First-principles data

C7H8N2O3 [Pnma] was studied in r2SCAN+rVV10 shifted to the HSE06 gap, where its refractive index in the long-wavelength limit equals 1.92, its electronic dielectric constant equals 3.68, its index of refraction n for 589 nm light equals 2.23, its long-wavelength Δn equals 0.611, its birefringence value (Δn) at λ = 589 nm equals 1.169 and its direct absorption onset at α = 1 μm⁻¹ equals 2.33 eV. Within r2SCAN, IrNi [R-3m] is found to have a lightness (L*) of 87, a CIE a* of 2, a CIELAB b* of -1 and a chroma C* of 3. Within r2SCAN+rVV10, C26H24Cl2FeN8O10S2 [P-1] is found to have a Fe 3d electron count per atom (filled states) of 6.5, a VBM-referenced center of mass of the occupied Fe 3d partial DOS of -0.67 eV, a C 2p electron count per atom (filled states) of 2.6, a VBM-referenced center of mass of the occupied C 2p partial DOS of -5.84 eV, an O 2p electron count per atom (filled states) of 4.6 and a VBM-referenced center of mass of the occupied O 2p partial DOS of -4.76 eV. Cu2CoO3 [Pmmn] was studied in r2SCAN+U, where its electron DOS mass mde equals 11 m₀, its effective DOS Nc (T = 300 K) equals 8.6e+20 per cm³, its E(next same-spin CB) − E(lowest CB) equals 0.00 eV, its mh equals 1.5 m₀, its density of states effective mass of holes equals 4.2 m₀ and its hole effective density of states (Nv) at 300 K equals 2.2e+20 per cm³. Within r2SCAN, VWIrPt [Pmmm] is found to have a V 3d electron count per atom (filled states) of 3.9, an occupied V 3d band center relative to the Fermi level of -2.05 eV, a W 5d electron count per atom (filled states) of 4.9, an occupied W 5d band center relative to the Fermi level of -3.15 eV, an Ir 5d electron count per atom (filled states) of 7.9 and an occupied Ir 5d band center relative to the Fermi level of -3.67 eV. NaCaYH6 [P-6] was studied in r2SCAN, where its Y 4d electron count per atom (filled states) equals 2.0, its VBM-referenced center of mass of the occupied Y 4d partial DOS equals -1.28 eV, its H 1s electron count per atom (filled states) equals 1.4 and its VBM-referenced center of mass of the occupied H 1s partial DOS equals -1.49 eV. Pd14FeCr [P4/mmm] was studied in r2SCAN, where its saturation magnetic polarisation Js equals 0.17 T and its spin polarization ratio at the Fermi level equals -56 %. Within r2SCAN+rVV10, PuInKCl5 [P-1] is found to have an effective electron mass in the c direction of 26 m₀.